First-principles data

| formula | symmetry | system | method | result |
|---|---|---|---|---|
| Nd$_4$ZnTe$_3$ | No. 221 | - | r²SCAN+rVV10 | density 6.89 g/cm³; states at Fermi level 0.50 per eV per atom |
| Mn$_2$FeGaN | No. 12 | - | r2SCAN | density 6.93 g/cm³; energy above competing phases 52 meV/atom; cohesive energy 4.08 eV/atom; states at Fermi level 0.34 per eV per atom |
| Ca$_3$Al$_3$SbSi$_2$O$_{14}$ | No. 150 | - | r2SCAN | density 3.66 g/cm³; energy above competing phases 3 meV/atom; cohesive energy 6.05 eV/atom |
| Ru$_4$Al$_3$B$_2$ | No. 123 | - | r2SCAN | density 7.99 g/cm³; energy above competing phases -50 meV/atom; cohesive energy 6.01 eV/atom; states at Fermi level 0.25 per eV per atom |
| ScWSi | P-62m | - | LDA | density 8.91 g/cm³; energy above competing phases 173 meV/atom; states at Fermi level 0.79 per eV per atom |
| ZrCu6Si2 | P4/mmm | - | r2SCAN | density 7.48 g/cm³; energy above competing phases 44 meV/atom; cohesive energy 4.52 eV/atom; states at Fermi level 0.35 per eV per atom |
| ScCl | No. 225 | non-spin-polarized | r2SCAN | density 3.76 g/cm³; cohesive energy 3.72 eV/atom; states at Fermi level 0.764 per eV per atom |
| BaAg$_2$MnV$_2$O$_8$ | No. 147 | - | r²SCAN+rVV10 | density 5.58 g/cm³; energy above competing phases 55 meV/atom; cohesive energy 5.43 eV/atom |
| Ga$_{15}$NbSe$_{40}$ | No. 1 | - | r²SCAN+rVV10 | density 4.96 g/cm³; energy above competing phases 62 meV/atom; cohesive energy 3.32 eV/atom |
| Y$_3$ZnN | No. 62 | - | r2SCAN | density 5.41 g/cm³; energy above competing phases -30 meV/atom; cohesive energy 4.70 eV/atom; states at Fermi level 0.10 per eV per atom |
| Dy$_3$Lu$_2$Te$_7$ | No. 12 | - | r2SCAN | density 7.65 g/cm³; energy above competing phases 51 meV/atom; states at Fermi level 0.16 per eV per atom |
| SrTcO3 | Pnma | - | r2SCAN | density 6.27 g/cm³; energy above competing phases -61 meV/atom; cohesive energy 5.73 eV/atom |
| Sr16PbY7Bi8O48 | P-1 | - | r²SCANh | density 6.57 g/cm³; energy above competing phases 8 meV/atom |
| ZnV$_3$O$_7$ | No. 62 | - | r²SCAN+U | density 4.09 g/cm³; energy above competing phases 40 meV/atom |
| CsVOF$_4$ | No. 62 | - | r2SCAN | density 3.75 g/cm³; energy above competing phases -65 meV/atom; cohesive energy 4.73 eV/atom |
| Y$_2$Fe$_2$Ni$_{15}$ | No. 166 | - | r2SCAN | density 8.25 g/cm³; energy above competing phases 40 meV/atom; cohesive energy 4.79 eV/atom; states at Fermi level 0.91 per eV per atom |
| CuNa4O6Te | P2/c | - | r2SCAN | density 4.50 g/cm³; energy above competing phases 19 meV/atom; cohesive energy 3.84 eV/atom |
| LiTbSe$_2$ | No. 166 | - | r2SCAN | density 5.76 g/cm³; energy above competing phases -50 meV/atom |
| ErTa$_3$C$_4$ | No. 65 | - | r2SCAN | density 13.25 g/cm³; energy above competing phases 4 meV/atom; states at Fermi level 0.27 per eV per atom |
| CuCd$_2$BSe$_4$ | No. 121 | - | r²SCAN+rVV10 | density 5.77 g/cm³; energy above competing phases 83 meV/atom; cohesive energy 3.37 eV/atom |
| PtSn$_{11}$O$_{24}$ | No. 47 | - | r2SCAN | density 7.25 g/cm³; energy above competing phases 5 meV/atom; cohesive energy 4.81 eV/atom |
| Ti$_5$Bi | No. 65 | - | r²SCAN+rVV10 | density 6.76 g/cm³; energy above competing phases 21 meV/atom; cohesive energy 4.64 eV/atom; states at Fermi level 0.84 per eV per atom |
| CdSb$_2$ | No. 98 | - | r²SCAN+rVV10 | density 6.26 g/cm³; energy above competing phases 20 meV/atom; cohesive energy 2.32 eV/atom |
| Y2Ni2Cu | Immm | - | r2SCAN | density 6.71 g/cm³; energy above competing phases -4 meV/atom; cohesive energy 4.63 eV/atom; states at Fermi level 0.56 per eV per atom |